Calculated properties

compound & system & method & remark & smallest bond length d(W–W) [angstrom] & maximum W–W bond length [angstrom] & r(W_surf–N_ads) [angstrom] & r(W_surf–C_ads) [angstrom] \\
\hline
clean W(110) & surface W atom (bonded to 10 W, and to N and C of the adsorbate; 0.1 Å above the adsorbate-free surface's top heavy atom) beside reacted Hf(NMe2)4 (split into C8H23HfN4 (on W) and H (on W)), coverage 0.88 per nm² & r2SCAN+rVV10 & other products may be lower & 2.75 & 3.22 & 2.18 & 2.45 \\